DFT results

At the MACE-MPA-0 (machine-learned potential) level, RuAsTe (P21/c) (+3.6% shear strain between [100] and [010]) (remark: without LO-TO splitting) shows a highest-frequency Γ mode without LO–TO splitting of 278 1/cm.
At the rVV10 level, PbBrI (R-3m, no. 166) (+2% biaxial strain parallel to (0001)) (remark: without LO-TO splitting) shows a highest-frequency Γ mode without LO–TO splitting of 124 1/cm.
According to r2SCAN meta-GGA, GaCd2LiS4 (I-42m, no. 121) (cell parameters taken from LiZn2GaS4) (remark: without LO-TO splitting) has a highest-frequency Γ mode without LO–TO splitting of 495 1/cm.
According to PET-MAD-S 1.6 (machine-learned potential), TlNaFr2F6 (Fm-3m, no. 225) (remark: without LO-TO splitting) has a highest-frequency Γ mode without LO–TO splitting of 438 1/cm.
At the r2SCAN meta-GGA level, ordered Sn0.5Ge0.2Si0.3 (Imm2, no. 44) (-1.6% biaxial strain parallel to (100)) (remark: without LO-TO splitting) shows a highest-frequency Γ mode without LO–TO splitting of 410 1/cm.
At the HSE06 hybrid DFT level, NbLi3Se2Te2 (Cmm2, no. 35) (remark: without LO-TO splitting) shows a highest-frequency Γ mode without LO–TO splitting of 391 1/cm.
At the PET-OMat-S (machine-learned potential) level, Ge3Si11 (R3m, no. 160) (+2.4% [1-100] uniaxial strain) (remark: without LO-TO splitting) shows a highest-frequency Γ mode without LO–TO splitting of 487 1/cm.
At the r2SCAN meta-GGA level, Nb5Al (Cmmm, no. 65) (pressurized to 7.5 GPa) (remark: without LO-TO splitting) shows a highest-frequency Γ mode without LO–TO splitting of 342 1/cm.
According to PET-OMat-S (machine-learned potential), ReSTe (F-43m, no. 216) (remark: without LO-TO splitting) has a highest-frequency Γ mode without LO–TO splitting of 436 1/cm.
According to r2SCAN meta-GGA, PbSn2Si (P3m1, no. 156) (cell parameters taken from Sn2GeSi) (remark: without LO-TO splitting) has a highest-frequency Γ mode without LO–TO splitting of 478 1/cm.
At the GGA-PBEsol level, MgGa2HfO6 (R3) (-1.2% uniaxial strain along [11-20]) (remark: without LO-TO splitting) shows a highest-frequency Γ mode without LO–TO splitting of 675 1/cm.
At the SevenNet-0 (machine-learned potential) level, In2Al3As3Bi2 (Imm2, no. 44) (remark: without LO-TO splitting) shows a highest-frequency Γ mode without LO–TO splitting of 306 1/cm.